{"compound": "Mg2ZnS3", "space_group": "Cc", "system": "Zn on Mg's site, site 4a at 0.0 0.25 0.5, in the growth that favours it most", "method": "r²SCAN with HSE06 band edges", "defect formation energy at mid-gap [eV]": -0.01}